Compound & Space group & System & Theory & Computed bandgap energy [eV] \\
\hline
rhombohedral MnFe & R$\bar{3}$m & (11$\bar{2}$0) face, film thickness 6.1 Å & MS1 & 0.00 \\